Computed values

BaSrMn2O5 [P4/mmm], Ni substituting for Mn, 1 in 8 by DFT-PBEsol (remark: not the ground state) → density of states within about 0.4 eV of the Fermi energy 0.227 states/eV per atom, spin polarisation in the vicinity of the Fermi level 43.19 %, total spin magnetic moment of the cell 26.99 μB, largest on-site spin moment 3.173 μB
orthorhombic Rh2Ag2Cu10TaAl [Fmm2] by optB88-vdW → density of states within about 0.4 eV of the Fermi energy 0.606 states/eV per atom
SrGa2Al6 [P4/mmm], neutral Al-on-Ga antisite, 36-atom cell by WC → density of states within about 0.4 eV of the Fermi energy 0.415 states/eV per atom
tetragonal Pt3Au [P4/mmm], In_Au, with 12.5% indium by DFT-PBEsol → density of states within about 0.4 eV of the Fermi energy 1.186 states/eV per atom
tetragonal RuPt14Pd [P4/mmm], neutral V_Pt (site 5 of 5), periodic cell with 32 atoms by SOGGA → density of states within about 0.4 eV of the Fermi energy 1.452 states/eV per atom
FeGe2 [I4/mcm], Co substituting for Fe, 1 in 8 by DFT-PBEsol → density of states within about 0.4 eV of the Fermi energy 0.547 states/eV per atom, spin polarisation in the vicinity of the Fermi level -27.40 %, total spin magnetic moment of the cell 6.792 μB, largest on-site spin moment 1.383 μB
A15 W, Sn_W (14-fold site), sublattice concentration 1/32 by r2SCAN+SOC → density of states within about 0.4 eV of the Fermi energy 0.402 states/eV per atom
monoclinic La3Y2ScTe6 [C2/m] by DFT-PBEsol → density of states within about 0.4 eV of the Fermi energy 0.659 states/eV per atom
NbWS2Se2 [Cm] by vdW-DF3-opt1 → density of states within about 0.4 eV of the Fermi energy 0.446 states/eV per atom
tetragonal Ca2ZnGa4Al3 [P-4m2], Sn_Zn, sublattice concentration 1/4 by HSE12 → density of states within about 0.4 eV of the Fermi energy 0.160 states/eV per atom
Ag7Cu2 [R-3] by DFT-HSE06 (remark: doubtful) → density of states within about 0.4 eV of the Fermi energy 0.195 states/eV per atom
VNi4Al [C2/m] by DFT-PBEsol (remark: doubtful: it relaxed to a cell whose proportions differ from the given one's by over 8%) → density of states within about 0.4 eV of the Fermi energy 0.849 states/eV per atom, shear modulus (VRH average) 85.10 GPa, VRH-averaged elastic modulus E 225.1 GPa, Poisson's ratio νH in the Hill approximation 0.322, speed of sound (longitudinal, polycrystalline) 6.458 km/s, shear sound speed (polycrystalline) 3.307 km/s
tetragonal TiRu2Pt2Al3 [P4mm], Au_Ru (next to 4 Al, 1 Pt, 5 Ru and 4 Ti), sublattice concentration 1/8 by AM05 → density of states within about 0.4 eV of the Fermi energy 0.435 states/eV per atom
hexagonal Hf4SnC2Se [P-6m2], Br_Se, sublattice concentration 1/4 by DFT-HSE06 → density of states within about 0.4 eV of the Fermi energy 0.250 states/eV per atom
tetragonal Sr2ZnGa4Ge3 [P-4m2], neutral Zn_i, periodic cell with 40 atoms by SOGGA → density of states within about 0.4 eV of the Fermi energy 0.331 states/eV per atom
tetragonal PtPdSn4 [P4/mmm], neutral Sn_Pt, periodic cell with 24 atoms by HISS → density of states within about 0.4 eV of the Fermi energy 0.329 states/eV per atom